First-principles data

Q: What does LAK give for Mo₂RuRh₃Si₂ (space group I4mm)?
A: The calculated bandgap is 0.00 eV.

Task: estimate the DFT-HSE06 result for Ti₃LiAl₂ (space group Cmmm) (lattice fixed to that of Ti₃ZnAl₂).
Answer: calculated bandgap 0.00 eV

Q: What does B3LYP+SOC give for BeMg₃S₄ (space group I4̄2m)?
A: The calculated bandgap is 5.07 eV.

Q: What does DFT-HSE06 give for Cu₂O (space group Fd3̄m)?
A: The calculated bandgap is 2.65 eV.
Experiment gives Cu2O (phase not stated) a band gap of 2.17 eV (single crystal, 4 to 77 K, series limit from empirical fit to n = 2 to 7 lines, at a temperature between 4 and 77 K, exciton absorption series limit).